DFT results

## ZrNbV2N4 (space group P4/mmm)
PET-OMat-S (machine-learned potential) results
volume: 10.4 Å³/atom